Simulation summary

Calculations on the reaction O-H* + Hf(NMe2)4 → O-Hf(NMe2)3* + HNMe2 (Hf(NMe2)4 = tetrakis(dimethylamido)hafnium) at a full inhibitor layer of pinacolborane (bound by HBpin + H* → BC6H12O2* + H2; 3.3 per nm²) on non-crystalline HfO₂ with 6.7 surface OH groups per square nanometer (1.19 nm² surface unit cell, gas-phase pressure of 10 Pa) with transition-state theory on rev-vdW-DF2//r2SCAN+rVV10 (remark: not checked against measurements; from a constrained structure, not a true saddle; one patch of a glass that a learned potential made; with estimated vibrations) yield a log10 of the rate constant from the adsorbed state in s⁻¹ at 250 °C of -56.2.
Calculations on the reaction N-H* + MoCp2H2 → N-MoH(C5H5)2* + H2 (MoCp2H2 = bis(cyclopentadienyl)dihydridomolybdenum) at a full inhibitor layer of acetic acid (bound by AcOH + NH2* → C2H3O2* + NH3; 4.3 per nm²), less one molecule per cell, on amorphous Si₃N₄, surface groups: 4.3 NH₂/nm² + 4.3 NH/nm² (1.16 nm² supercell) with r2SCAN+rVV10 (remark: not checked against measurements; its edge-sharing tetrahedra may be unusually reactive; one patch of a glass that a learned potential made; the slab has a lower form) yield a reaction energy with the products still adsorbed, referenced to the separated reactants of 0.83 eV and a reaction energy between isolated reactants and isolated products of 0.91 eV.
With transition-state theory on HSE06-D3(BJ)//r2SCAN+rVV10, we obtain for tricarbonyl(trimethylenemethane)ruthenium adsorbed on a full inhibitor layer of (dimethylamino)trimethylsilane (bound by SiMe3(NMe2) + H* → SiC3H9* + C2H7N; 3.3 per nm²), less one molecule per cell, on Si₀.₅Ge₀.₅(100) with Si–Ge dimers each carrying OH on the Si and H on the Ge, the OH alternating sides along the row (1.22 nm² supercell) (remark: not checked against measurements; one random arrangement of the alloy; with estimated vibrations) a lg(k_des/s⁻¹), molecular desorption, T = 150 °C of 11.9 and a lg(k_des/s⁻¹), molecular desorption, T = 250 °C of 13.0.
Calculations on HfCl4 adsorbed on a full inhibitor layer of butylsilane (bound by SiH3(nBu) → SiC4H11* + ½ H2; 6.1 per nm²), less one molecule per cell, on bare Cu(111) (1.48 nm² cell) with r2SCAN+rVV10 (remark: not checked against measurements) yield an adsorption energy of the intact molecule, negative when bound of -0.48 eV.
With transition-state theory on optB88-vdW//r2SCAN+rVV10, we obtain for the reaction Ru(tmm)(CO)3 → C7H5O3Ru* + H* (by C-H scission; Ru(tmm)(CO)3 = tricarbonyl(trimethylenemethane)ruthenium) at a full inhibitor layer of butanethiol (bound by BuSH → C4H9S* + ½ H2; 6.1 per nm²), less one molecule per cell, on W(110) (clean surface) (1.48 nm² surface unit cell, gas-phase pressure of 10 Pa) (remark: not checked against measurements; assumes that the H is carried off; the reference layer relaxed to a lower form; with estimated vibrations) a base-10 logarithm of the per-site net rate in s⁻¹ at 150 °C, assuming no competing reactions of -15.9, a base-10 logarithm of the per-site net rate in s⁻¹ at 250 °C, assuming no competing reactions of -13.5 and a base-10 logarithm of the per-site net rate in s⁻¹ at 350 °C, assuming no competing reactions of -11.8.
With transition-state theory on rev-vdW-DF2//r2SCAN+rVV10, we obtain for the reaction C8H17S* + H2 → OctSH + H* at a full inhibitor layer of 1-octanethiol (bound by OctSH → C8H17S* + ½ H2; 5.6 per nm²) on bare TiN(100) (1.78 nm² cell, gas at 10 Pa) (remark: r2SCAN+rVV10 missed its lab check on layers' densities and losses; a higher saddle may lie on the way) a log10 of the rate constant of the reverse reaction in s⁻¹ at 250 °C of 12.6 and a decadic logarithm of the reaction probability per incident molecule at 250 °C of -16.1.
With rev-vdW-DF2//r2SCAN+rVV10, we obtain for the reaction HfCp(NMe2)3 → Hf(NMe2)3* + C5H5* (HfCp(NMe2)3 = (cyclopentadienyl)tris(dimethylamido)hafnium) on (2×2)-O/Ru(0001) with 1/4 ML of O at hcp sites (1.01 nm² supercell) (remark: r2SCAN+rVV10 missed its lab check on barriers; from a constrained structure, not a true saddle) an apparent activation energy relative to the separated reactants of -1.29 eV.
Calculations on tricarbonyl(trimethylenemethane)ruthenium adsorbed on a full inhibitor layer of 3-hexyne (bound by hexyne + H* → C6H11*; 2.7 per nm²) on amorphous WO3 with 4.1 OH per nm² (a model of tungsten's native oxide) (1.46 nm² cell, gas at 10 Pa) with transition-state theory on optB88-vdW//r2SCAN+rVV10 (remark: not checked against measurements; one patch of a glass that a learned potential made; with estimated vibrations) yield a log10(equilibrium coverage) of the molecularly adsorbed species at 250 °C, as a fraction of sites and with reactions neglected of -6.0.